First-principles data

Calculations on an O atom (bonded to 3 Zn at 1.90 to 1.93 Å) in Ga-Zn-O in the amorphous phase (Ga:Zn at. ratio 1:1) (quenched structure 6, no defects) with r2SCAN (remark: such values missed their lab check; a learned potential made the glass) yield a ¹⁷O C_Q of 3.34 MHz and an EFG tensor asymmetry of 0.67.
Calculations on an O atom (bonded to 3 Ga; 3.77 Å from the defect) at an O vacancy holding one H (charge +1; as H on metal; the missing O was bonded to 3 Ga; nearest metals Ga at 1.9 Å, Ga at 1.9 Å, Ga at 2.2 Å, Ga at 3.2 Å and Ga at 3.4 Å) in amorphous Ga$_{2}$O$_{3}$ with LAK on r²SCAN geometries (remark: such values missed their lab check; a learned potential made the glass) yield a ¹⁷O C_Q of 6.26 MHz.
With LAK on r²SCAN geometries, we obtain for an O atom (bonded to 2 In and 2 Ga; 2.67 Å from the defect) at interstitial H (charge -1; as a hydroxyl; nearest metals In at 2.6 Å, In at 2.6 Å, Ga at 2.7 Å, Ga at 2.8 Å and Ga at 3.0 Å) in amorphous 1:2:1 indium-gallium-zinc oxide (remark: such values missed their lab check; a learned potential made the glass; metals trap two of the electrons, and in HSE06 such forms are almost never as stable as charge +1; includes a lasting rearrangement of the glass) a ¹⁷O C_Q of -3.79 MHz.
With r2SCAN, we obtain for an O atom (bonded to 2 In and 1 Zn; 3.50 Å from the defect) at an O vacancy (charge +2; the missing O was bonded to 4 In; nearest metals In at 2.4 Å, In at 2.5 Å, In at 2.5 Å, In at 2.7 Å and Zn at 3.5 Å) in In-Zn-O in the amorphous phase (In:Zn at. ratio 2:1) (remark: such values missed their lab check; a learned potential made the glass) a ¹⁷O C_Q of 5.00 MHz and an EFG tensor asymmetry of 0.20.
With HSE06 on r²SCAN geometries, we obtain for an O atom (bonded to 3 Ga; 2.78 Å from the defect) at an O vacancy holding one H (charge -1; as H on metal; the missing O was bonded to 3 Ga; nearest metals Ga at 1.8 Å, Ga at 1.8 Å, Ga at 2.0 Å, Ga at 3.3 Å and Ga at 3.6 Å) in In-Ga-O in the amorphous phase (In:Ga at. ratio 1:5) (remark: such values missed their lab check; a learned potential made the glass; metals trap two of the electrons, and in HSE06 such forms are almost never as stable as charge +1) a ¹⁷O C_Q of 4.74 MHz.
With LAK on r²SCAN geometries, we obtain for an O atom (bonded to 3 In; 3.57 Å from the defect) at an O vacancy holding one H (charge -1; as H on metal; the missing O was bonded to 2 In and 2 Zn; nearest metals In at 1.6 Å, In at 2.0 Å, Zn at 2.1 Å, Zn at 3.2 Å and Zn at 3.5 Å) in amorphous In-Ga-Zn oxide (In:Ga:Zn = 5:1:3) (remark: such values missed their lab check; a learned potential made the glass; metals trap two of the electrons, and in HSE06 such forms are almost never as stable as charge +1) a ¹⁷O C_Q of 4.02 MHz.
With HSE06 on r²SCAN geometries, we obtain for an O atom (bonded to 2 In and 2 Ga; 3.90 Å from the defect) at an O vacancy holding one H (charge -1; as H on metal; the missing O was bonded to 1 In, 1 Ga and 1 Zn; nearest metals In at 1.9 Å, Ga at 2.0 Å, Zn at 2.4 Å, In at 2.5 Å and Ga at 3.0 Å) in amorphous 3:2:1 indium-gallium-zinc oxide (remark: such values missed their lab check; a learned potential made the glass; it may ionize in a larger cell; metals trap two of the electrons, and in HSE06 such forms are almost never as stable as charge +1; includes a lasting rearrangement of the glass) a ¹⁷O C_Q of -3.12 MHz.
With r2SCAN, we obtain for an O atom (bonded to 1 In and 3 Zn; 2.88 Å from the defect) at an O vacancy holding one H (charge +1; as H on metal; the missing O was bonded to 2 In and 1 Zn; nearest metals Zn at 1.9 Å, In at 2.2 Å, In at 2.5 Å, Zn at 3.2 Å and In at 3.2 Å) in In-Zn-O in the amorphous phase (In:Zn at. ratio 5:1) (remark: such values missed their lab check; a learned potential made the glass; the sign means little, as η is near 1) a ¹⁷O C_Q of -2.51 MHz and an EFG tensor asymmetry of 0.90.
Calculations on an O atom (bonded to 3 Ga and 1 Zn; 3.15 Å from the defect) at an O vacancy (charge 0; the missing O was bonded to 1 In and 3 Ga; nearest metals Ga at 1.5 Å, Ga at 2.0 Å, Ga at 2.4 Å, In at 2.5 Å and Ga at 3.2 Å) in amorphous 1:4:1 indium-gallium-zinc oxide with LAK on r²SCAN geometries (remark: such values missed their lab check; a learned potential made the glass) yield a ¹⁷O C_Q of 2.36 MHz.
With LAK on r²SCAN geometries, we obtain for an O atom (neighbours Ga at 1.86 Å (which has 4 O), In at 2.04 Å (5 O), In at 2.31 Å (5 O); 1.98 Å from the defect) at an O vacancy (charge +2; the missing O was bonded to 1 In and 2 Ga; nearest metals Ga at 2.2 Å, In at 2.2 Å, Ga at 2.8 Å, Zn at 3.0 Å and In at 3.1 Å) in amorphous In-Ga-Zn oxide (In:Ga:Zn = 2:3:1) (remark: such values missed their lab check; a learned potential made the glass) a ¹⁷O C_Q of 6.31 MHz and an EFG tensor asymmetry of 0.17.
Calculations on an O atom (bonded to 2 Ga and 2 Zn; 3.69 Å from the defect) at an O vacancy holding one H (charge -1; as H on metal; the missing O was bonded to 1 Ga and 2 Zn; nearest metals Zn at 1.4 Å, Ga at 1.6 Å, Zn at 2.3 Å, Zn at 3.2 Å and Zn at 3.3 Å) in Ga-Zn-O in the amorphous phase (Ga:Zn at. ratio 1:2) with LAK on r²SCAN geometries (remark: such values missed their lab check; a learned potential made the glass; metals trap two of the electrons, and in HSE06 such forms are almost never as stable as charge +1) yield a ¹⁷O C_Q of 2.12 MHz.
Calculations on an O atom (bonded to 1 In and 2 Ga; 3.88 Å from the defect) at interstitial H (charge +1; as a hydroxyl; nearest metals Ga at 2.4 Å, In at 2.8 Å, Ga at 2.8 Å, In at 3.0 Å and Ga at 3.1 Å) in In-Ga-O in the amorphous phase (In:Ga at. ratio 1:2) with HSE06 on r²SCAN geometries (remark: such values missed their lab check; a learned potential made the glass) yield a ¹⁷O C_Q of 6.27 MHz.
Calculations on an O atom (bonded to 4 In at 2.12 to 2.25 Å) in amorphous In2O3 (defect-free, quenched sample 6) with HSE06 on r²SCAN geometries (remark: such values missed their lab check; a learned potential made the glass) yield a ¹⁷O C_Q of -2.41 MHz.
Calculations on an O atom (bonded to 1 In and 2 Ga; 2.84 Å from the defect) at an O vacancy with one H 3.6 Å away (charge -1; as H on metal; the missing O was bonded to 3 In and 1 Ga; the metals nearest to the vacant site are Ga at 1.3 Å, In at 1.7 Å, In at 2.6 Å, In at 2.6 Å and In at 3.7 Å) in In-Ga-O in the amorphous phase (In:Ga at. ratio 3:1) with HSE06 on r²SCAN geometries (remark: such values missed their lab check; a learned potential made the glass; metals trap two of the electrons, and in HSE06 such forms are almost never as stable as charge +1) yield a ¹⁷O C_Q of 5.88 MHz.
With LAK on r²SCAN geometries, we obtain for an O atom (bonded to 2 In and 1 Ga; 2.80 Å from the defect) at an O vacancy holding one H (charge +1; as H on metal; the missing O was bonded to 2 In and 1 Ga; nearest metals Ga at 2.0 Å, In at 2.3 Å, In at 2.7 Å, Zn at 3.7 Å and Ga at 3.8 Å) in amorphous 10:1:1 indium-gallium-zinc oxide (remark: such values missed their lab check; a learned potential made the glass) a ¹⁷O C_Q of -4.48 MHz.
Calculations on an O atom (bonded to 2 Ga and 1 Zn; 3.08 Å from the defect) at interstitial H (charge -1; as H on metal; nearest metals Ga at 1.6 Å, Ga at 2.3 Å, Ga at 2.8 Å, Ga at 2.9 Å and Zn at 3.0 Å) in Ga-Zn-O in the amorphous phase (Ga:Zn at. ratio 5:1) with LAK on r²SCAN geometries (remark: such values missed their lab check; a learned potential made the glass; usually not the lowest form at this charge) yield a ¹⁷O C_Q of 6.07 MHz.